[LDA] wurtzite ZnSe [P63mc], Fe substituting for Zn, 5.56% Fe: net spin magnetization integrated over the cell = 4 μB, largest on-site spin moment = 3.314 μB
[PBEsol] Cr4AuGaC2 [P-6m2], (11-20) surface, 5.7 Å film: density of states within about 0.2 eV of the Fermi energy = 0.906 states/eV per atom, spin polarization near E_F = 21.06 %, largest on-site spin moment = 1.912 μB
[r²SCAN+rVV10] Sr2SnI6 [C2/m], sheet, 1 layer: harmonic average of the effective mass of holes over crystal directions = 1.283 m0
[vdW-DF-cx] Ir7Cu [Fm-3m, #225]: density of states within about 0.4 eV of the Fermi energy = 1.209 states/eV per atom
[r2SCAN] BeAl2SiN4 [I-42m], Ga substituting for Al, 1 in 16: a-axis lattice constant = 4.223 angstrom, lattice parameter c = 8.456 angstrom, avg. dopant–NN distance (4 neighbors) = 1.919 angstrom, ΔV/V (per-atom volumes) = 0.266 %
[HSE06] CdHgZn3Te5(010) [Cm, #8], t_film = 4.4 Å: mean nearest-neighbor separation = 2.621 angstrom, slab thickness d between the centres of the outermost atoms = 3.135 angstrom, closest atom–atom distance = 2.575 angstrom
[PBEsol] YbHg2 [P6/mmm, #191] (remark: without LO-TO splitting): highest optical phonon frequency at Γ = 126 1/cm
[HSE06] Sr2Sc2O5 [C2/m], (010) surface, 8.2 Å film: mean nearest-neighbor separation = 2.075 angstrom, slab thickness d between the centres of the outermost atoms = 6.181 angstrom, closest atom–atom distance = 1.900 angstrom
[HSE06] Rb2TeN2 [C2/c, #15], V_Rb⁰ defect, relative to the pure elements, supercell of 30 atoms (remark: doubtful: it includes the strain energy of another functional's geometry): formation energy E_f = 2.9 eV
[LDA] Ni2AuIn [I-4m2], (100) surface, 5.7 Å film: work function Φ = 4.6 eV
[r²SCAN+D3(BJ)] copper peroxide [R-3m, #166], 2D slab, 4 layers thick: work function Φ = 7.9 eV
[r²SCAN+rVV10] TiCrN [P4/nmm], neutral N vacancy, 24-atom cell, from the pure elements: formation energy E_f = 3.5 eV